We ran r2SCAN on C-site P (next to 3 Mo and 3 Ti) in trigonal TiMo3C2N2 [P3m1] (substituted fraction x = 1/8) and found that its density of states N(E) averaged over approximately EF ± 0.4 eV is 0.334 states/eV per atom, its spin polarization P close to the Fermi level is -15.48 %, its total spin magnetic moment of the cell is 3.334 μB and its largest on-site spin moment is 0.492 μB. When a neutral Sc-on-Au antisite (4-fold site) in rhombohedral SrMg2ScAu4 [R-3m] (cell size N_atoms = 32) is calculated with SOGGA, the density of states N(E) averaged over approximately EF ± 0.4 eV is 0.570 states/eV per atom. When a neutral vacancy on the Ni sublattice (site 1 of 3) in hexagonal TiNi7 [P-6m2] (cell size N_atoms = 24) is calculated with PBEsol, the average outward displacement of the defect's nearest neighbors is -0.018 angstrom and the maximum atomic displacement in the host lattice is 0.027 angstrom. When orthorhombic LaCoGe2(001) surface [Cmcm] (film thickness 12.6 Å) is calculated with HISS, the theoretical band gap Eg is 0.00 eV. We ran rev-vdW-DF2 on neutral C at an interstitial site in trigonal NaBa3Ru2O9 [P-3m1] (30-site supercell, all Δμ = 0 relative to the elemental phases) (remark: doubtful: it includes the strain energy of another functional's geometry) and found that its E_form is 2.28 eV. We ran r2SCAN on rhombohedral Ca2LaZn2Ga2 [R-3m] and found that its unit cell dimension a is 4.427 angstrom and its unit-cell edge length c is 32.32 angstrom. We ran LDA on the (11-20) surface of Y3Sb2S [P-3m1] (12.5 Å film) (remark: doubtful: it includes the strain energy of another functional's geometry) and found that its γ_surf is 1.16 J/m². We ran r2SCAN+D3(BJ) on a neutral Sb-on-In antisite (next to 3 P and 1 Sb) in orthorhombic In5AlP4Sb2 [Pmm2] (cell size N_atoms = 24) and found that its total spin magnetic moment of the cell is 0.000 μB and its largest on-site spin moment is 0.000 μB. We ran r2SCAN-L on a neutral S interstitial in Hf3ZrS5Te3 [P3m1] (48-atom cell, from the pure elements) (remark: doubtful: it includes the strain energy of another functional's geometry) and found that its E_form is 1.31 eV. We ran HSE06 on rhombohedral Mn2AuN(11-20) surface [R-3m] (film thickness 8.6 Å) and found that its theoretical band gap Eg is 0.00 eV. When tetragonal AgInGeO4(100) surface [I-4] (film thickness 13.5 Å) is calculated with SOGGA (remark: doubtful: it includes the strain energy of another functional's geometry), the γ_surf is 0.71 J/m². When L12 Mn3Sb(111) surface (film thickness 8.7 Å) is calculated with r2SCAN, the net magnetic moment μ is 2.77 μB per atom.